PBEsol predicts that 2H-GaP (+3.38% shear strain between [1-100] and [11-20]) has a CBM effective mass of 0.33 m_0. Experimentally, GaP (F-43m) has an electron mass of 0.25 m_e (n-type, cyclotron mass, B along [100], pulsed-field cyclotron resonance).
r2SCAN gives Cs₂SeS₂ in Cmc2₁, no. 36 (-3% uniaxial strain along [001], other dimensions held) a CBM effective mass of 0.60 m_0.
r2SCAN+D3(BJ) gives C₂₀H₂₈S₄ in P-1, no. 2 (remark: doubtful: the cell isn't fully relaxed) a CBM effective mass of 1.38 m_0.
PBEsol gives TeSeO₄ in Ima2, no. 46 (-4.5% biaxial strain in the (100) plane, other dimensions held) a CBM effective mass of 0.40 m_0.
HLE16 predicts that Ge₆H₁₄O₅ in C2, no. 5 (at 3 GPa) has a CBM effective mass of 1.03 m_0.
r2SCAN+D4 gives InGa3S4 in R3m a CBM effective mass of 0.21 m_0.
HSE06+D3 gives Kr in Fm-3m, no. 225 (+2% biaxial strain in the (111) plane) a CBM effective mass of 0.53 m_0. Experiment gives unstrained Kr (solid, Fm-3m) an electron mass of 0.5 m_e (from Wannier series of methyl iodide impurity, impurity absorption spectra).
r2SCAN gives PbSnS₂ (lead tin sulfide) in Amm2, no. 38 (+1% biaxial strain in the (001) plane) a CBM effective mass of 0.22 m_0.